DFT results

With HSE06@PBE, we obtain for InGaAlN3 (space group Cmc21) (at 5 GPa) a theoretical band gap of 2.74 eV.